DFT results

With r2SCAN-D4/SMD//B3LYP-D4, we obtain for Si-Si scission by OH⁻(aq) (Si model cluster: SiH(SiH$_3$)F-SiH$_3$) (3 additional explicit H₂O, etchant at 1 mol L⁻¹, associative reaction path) (remark: this method missed its lab check) an effective activation Gibbs energy at 25 °C (maximum rise above the lowest preceding minimum, reactants included) of 26.3 kJ/mol and a log10 of the pseudo-first-order Eyring rate constant per bond in s⁻¹ at 25 °C and 1 mol/L etchant of 8.2.

Calculations on the aqueous cleavage of the Si-O bond of SiF3-OSi(OH)3 (a cluster model of SiO2) by HF2⁻ (no further explicit waters, etchant at 1 mol/L, associative path) with ωB97M-V/C-PCM//B3LYP-D4 (remark: this method missed its lab check; with so few waters the barrier may be far off) yield an effective activation Gibbs energy at 25 °C (maximum rise above the lowest preceding minimum, reactants included) of 59.7 kJ/mol and a log10 of the pseudo-first-order Eyring rate constant per bond in s⁻¹ at 25 °C and 1 mol/L etchant of 2.3.

With ωB97M-V/SMD//B3LYP-D4, we obtain for W-O bond breaking by OH⁻(aq) in WO$_3$ modeled as a WO$_2$(OH)-OWO$_2$OH cluster (cluster-continuum, 1 added explicit waters, etchant at 1 M, hydrolysis path) (remark: this method missed its lab check; the metal has fewer neighbors than in many solids, so may react far more easily than its film; the metal may hold too few waters; with so few waters the barrier may be far off; ωB97M-V's barriers on metals are below measured ones; forms with a further bridge, which can be much lower, were left out) an effective activation Gibbs energy at 25 °C (maximum rise above the lowest preceding minimum, reactants included) of 31.1 kJ/mol and a log10 of the pseudo-first-order Eyring rate constant per bond in s⁻¹ at 25 °C and 1 mol/L etchant of 7.3.

With ωB97M-V/C-PCM//B3LYP-D4, we obtain for the aqueous cleavage of the Si-O bond of Si(NH2)(OH)2-OSiH3 (a cluster model of silicon oxynitride) by HO2⁻ (keeping its O-O bond) (3 further explicit waters, etchant at 1 mol/L, associative path) (remark: this method missed its lab check) an effective activation Gibbs energy at 25 °C (maximum rise above the lowest preceding minimum, reactants included) of 46.9 kJ/mol and a log10 of the pseudo-first-order Eyring rate constant per bond in s⁻¹ at 25 °C and 1 mol/L etchant of 4.6.